When ScAlGa (Cmcm, orthorhombic) is calculated with rSCAN, the E_form is -0.57 eV atom⁻¹.
We ran HSE06 on TaAlSi (P3_212, trigonal) (remark: doubtful: it includes the strain energy of another functional's geometry) and found that its E_form is -0.41 eV atom⁻¹.